First-principles data

HISS gives a (1 0 0) slab of tetragonal Nb8Co (space group I4/mmm) (4.8 Å film) a magnetic moment of 0.3 μB/atom.

EAM (force field) gives Zr4Ag3 (space group I4/mmm) an elastic constant C44 of 64.14 GPa, a Poisson's ratio (Hill average) of 0.395, a longitudinal speed of sound in a polycrystal of 4.314 km/s, a transverse speed of sound in a polycrystal of 1.795 km/s and an elastic Debye temperature of 219.8 K.